Computed values

When monoclinic Cs₂K₂Ag₂SbBi [Pm] is calculated with LDA (remark: doubtful: it includes the strain energy of another functional's geometry), the excess enthalpy over a mechanical mixture of Amm2 K₄Ag₂SbBi and Amm2 Cs₄Ag₂SbBi is 19.82 meV/atom.